| formula | case | theory | remark | adsorption energy E_ads (negative = exothermic) [eV] |
|---|---|---|---|---|
| RuCp2 adsorbed on β-Si3N4(0001) with 6.0 F and 6.0 NH per nm² | intact molecule, surface coverage 0.67 nm^-2 | r2SCAN+rVV10 | not checked against measurements | -0.54 |